1. BeSi4O9 (space group C2): HSE06 calculated least direct gap 7.69 eV, density 2.36 g/cm³, energy above competing phases 28 meV/atom